## D022 TiAl3 (I4/mmm), Sb substituting for Ti, 11.1% Sb
r2SCAN meta-GGA results
near-Fermi-level density of states (DOS, window half-width ≈ 0.4 eV): 0.382 states/eV per atom